Within MGGAC, MgZnSe2 (R3m) is found to have an orientationally averaged effective hole mass (harmonic average) of 0.459 mₑ. Within PBEsol, AlB4N5 (R3m) is found to have an orientationally averaged effective hole mass (harmonic average) of 0.977 mₑ. Rb2InScS4 (P2/m) was studied in r²SCAN (remark: doubtful), where its orientationally averaged effective hole mass (harmonic average) equals 0.829 mₑ. Cs2KRhCl6 (Fm-3m) was studied in PBEsol, where its orientationally averaged effective hole mass (harmonic average) equals 3.566 mₑ, its Hill-averaged shear modulus G_H equals 10.17 GPa, its Hill-averaged Young's modulus equals 26.32 GPa, its elastic tensor component C11 equals 48.94 GPa and its elastic tensor component C12 equals 7.54 GPa. SrBe2PAs (I4mm) was studied in TM, where its orientationally averaged effective hole mass (harmonic average) equals 0.188 mₑ. Within r²SCAN, potassium diiodoaurate (P63/mmc) is found to have an orientationally averaged effective hole mass (harmonic average) of 1.387 mₑ. Within WC, LuScV2O8 (I-4m2) is found to have an orientationally averaged effective hole mass (harmonic average) of 5.001 mₑ and a largest normal-mode wavenumber at the simulation cell's Brillouin-zone center of 929.2 cm-1. Ba4N2FI (R-3m) was studied in LDA, where its orientationally averaged effective hole mass (harmonic average) equals 2.350 mₑ. Within r²SCAN, YInTe2 (R-3m) (remark: doubtful: the gap is so narrow that the bands may be inverted) is found to have an orientationally averaged effective hole mass (harmonic average) of 0.160 mₑ. Within WC, Cd5MgS4Se2 (Pmm2) is found to have an orientationally averaged effective hole mass (harmonic average) of 0.306 mₑ. Within PBEsol, Sc3In2YN6 (P2/m) (remark: doubtful) is found to have an orientationally averaged effective hole mass (harmonic average) of 0.659 mₑ. Within r²SCAN, Sc2AlGaN4 (C2/m) is found to have an orientationally averaged effective hole mass (harmonic average) of 0.614 mₑ.